Ti₃AlC(001)/m-HfO₂(001)/Ti₃AlC(001) MIM structure, Ti atom (bonded to 1 O at 1.94 Å, 1 C at 2.09 Å and 4 Al at 2.75 to 3.05 Å; in the electrode's outer plane) in a stack
functional: PBEsol ΔSCF on r²SCAN geometries
remark: atoms' shifts narrowly missed their lab check; one small model of the interface; the stack's own moments are left out
Ti 2p3/2 core-electron binding energy (CEBE) from the Fermi level, with one-line calibration to experiment: 454.91 eV
Ti 2p core-level shift (CLS) with respect to the mean line inside the electrode: 0.33 eV
titanium 2p binding energy shift excluding final-state screening, measured from the average line inside the electrode: 0.46 eV
Ti 2p BE shift due to final-state effects, relative to the mean BE inside the electrode: -0.13 eV

clean (100) surface of TiN, surface Ti atom (bonded to 5 N, and to N of the adsorbate; level with the adsorbate-free surface's top heavy atom; one of 3 alike) beside intact adsorbed HfCp(NMe2)3, surface coverage 0.86 nm⁻²
functional: PBEsol ΔSCF on r²SCAN+rVV10 geometries
remark: its lab check passed, but had no case like this; its calibration, in a metal, may not carry over
Ti 2p3/2 core-level binding energy (CLBE, Fermi-level reference, aligned to one measured peak): 454.89 eV

m-HfO₂(010) with TiN(001) top and bottom electrodes and 3.7 additional O atoms per nm², Ti atom (bonded to 5 N at 2.06 to 2.13 Å; 2.2 Å from the defect's centre; 2.1 Å into the electrode from the electrode's outer plane) at an N vacancy (4.2 Å into the electrode from the electrode's outer plane) in a stack
functional: r²SCAN ΔSCF
remark: atoms' shifts narrowly missed their lab check; one small model of the interface
Ti 2p3/2 core-electron binding energy (CEBE) from the Fermi level, with one-line calibration to experiment: 454.83 eV
Ti 2p core-level shift relative to the mean binding energy inside the defect-free electrode: -0.14 eV

bare (001) surface of C54-TiSi₂, surface Ti atom (bonded to 4 Si, and to O of the adsorbate; 0.2 Å above the adsorbate-free surface's top heavy atom) beside reacted O3 (split into 3 × O (on Si and Ti)), surface coverage 0.64 nm⁻²
functional: RPBE ΔSCF on r²SCAN+rVV10 geometries
remark: its lab check passed, but had no case like this; the thin slab distorts; the surface is metastable, as it has a lower form; its calibration, in a metal, may not carry over; other products may be lower
Ti 2p3/2 core-level binding energy (CLBE, Fermi-level reference, aligned to one measured peak): 454.45 eV

clean (110) surface of RuAl, Ti atom (bonded to 4 F, and to Ru of the surface) of intact adsorbed TiF4, surface coverage 1.00 nm⁻²
functional: PBEsol ΔSCF on r²SCAN+rVV10 geometries
remark: its lab check passed, but had no case like this; its calibration, in a metal, may not carry over; less sure for a transition metal in a compound
Ti 2p3/2 core-level binding energy (CLBE, Fermi-level reference, aligned to one measured peak): 455.50 eV

hydroxylated α-Al₂O₃(0001) surface with 15.3 bridging OH groups per nm², Ti atom (bonded to 4 O, and to O of the surface) of intact adsorbed Ti(OiPr)4, surface coverage 0.73 nm⁻²
functional: r²SCAN ΔSCF on r²SCAN+rVV10 geometries
remark: its lab check passed, but had no case like this; its calibration, in a metal, may not carry over; less sure, as electrons probably drifted into a level that the hole pulls down; less sure for a transition metal in a compound
titanium 2p3/2 ionisation energy referred to the adsorbate-free surface's vacuum level after calibration against a single measured line: 462.02 eV

hydroxylated (001) face of anatase-phase TiO₂ bearing 4.7 terminal OH groups per square nanometer, Ti atom (in Cl2HOTi; bonded to O and 2 Cl, and to 2 O of the surface) of the adsorbed product of the step O-TiCl3* + H2O → O-TiCl2(OH)* + HCl (earlier: TiCl4 binds at O-H and loses Cl as HCl), surface coverage 0.78 nm⁻²
functional: r²SCAN ΔSCF on r²SCAN+rVV10 geometries
remark: its lab check passed, but had no case like this; the real surface's full reconstruction is left out; its calibration, in a metal, may not carry over; the product may have lower forms; less sure, as electrons probably drifted into a level that the hole pulls down; less sure for a transition metal in a compound
titanium 2p3/2 ionisation energy referred to the adsorbate-free surface's vacuum level after calibration against a single measured line: 463.49 eV

amorphous HfO2 with 6.7 OH per nm², Ti atom (bonded to 4 Cl, and to O of the surface) of intact adsorbed TiCl4, coverage 0.84 per nm²
functional: HSE06 ΔSCF on r²SCAN+rVV10 geometries
remark: its lab check passed, but had no case like this; one small patch, and a learned potential made the glass; its calibration, in a metal, may not carry over; a bond of the surface opens; less sure for a transition metal in a compound
titanium 2p3/2 ionisation energy referred to the adsorbate-free surface's vacuum level after calibration against a single measured line: 462.09 eV

clean W(110) surface, Ti atom (in C6H18N3Ti; bonded to 3 N, and to 2 W of the surface) of the adsorbed product of the step Ti(NMe2)4 → Ti(NMe2)3* + NMe2*, surface coverage 0.88 nm⁻²
functional: r²SCAN ΔSCF on r²SCAN+rVV10 geometries
remark: its lab check passed, but had no case like this; its calibration, in a metal, may not carry over; the product may have lower forms; less sure for a transition metal in a compound
Ti 2p3/2 core-level binding energy (CLBE, Fermi-level reference, aligned to one measured peak): 454.33 eV

a-ZrO₂ between two TiN(001) contacts (5.2 extra O/nm²), mean line of the regular Ti atoms inside the electrode in a stack
functional: LAK ΔSCF on r²SCAN geometries
remark: one small model of the interface
Ti 2p3/2 core-electron binding energy (CEBE) from the Fermi level, with one-line calibration to experiment: 454.96 eV

amorphous Al₂O₃ film with TiN(001) top and bottom electrodes, Ti atom (bonded to 5 N at 2.03 to 2.19 Å and 1 O at 2.18 Å; in the electrode's outer plane) in a stack
functional: PBEsol ΔSCF on r²SCAN geometries
remark: atoms' shifts narrowly missed their lab check; one small model of the interface; the stack has a lower, rebuilt form
Ti 2p3/2 core-electron binding energy (CEBE) from the Fermi level, with one-line calibration to experiment: 455.76 eV
Ti 2p core-level shift (CLS) with respect to the mean line inside the electrode: 0.15 eV
titanium 2p binding energy shift excluding final-state screening, measured from the average line inside the electrode: 0.23 eV
Ti 2p BE shift due to final-state effects, relative to the mean BE inside the electrode: -0.08 eV

TiN(111)/orthorhombic Hf₀.₅Zr₀.₅O₂/TiN(111) stack with 5.6 additional O atoms per nm², mean line of the regular Ti atoms inside the electrode in a stack
functional: r²SCAN ΔSCF
remark: one small model of the interface; the oxide has a head-to-head domain wall
Ti 2p3/2 core-electron binding energy (CEBE) from the Fermi level, with one-line calibration to experiment: 455.15 eV

(0001) face of beta-Si₃N₄ bearing 6.0 NH₂ and 6.0 NH species per square nanometre, Ti atom (bonded to 4 O, and to N of the surface) of intact adsorbed Ti(OiPr)4, surface coverage 0.67 nm⁻²
functional: HSE06 ΔSCF on r²SCAN+rVV10 geometries
remark: its lab check passed, but had no case like this; its calibration, in a metal, may not carry over; less sure, as electrons probably drifted into a level that the hole pulls down; less sure for a transition metal in a compound
titanium 2p3/2 ionisation energy referred to the adsorbate-free surface's vacuum level after calibration against a single measured line: 461.38 eV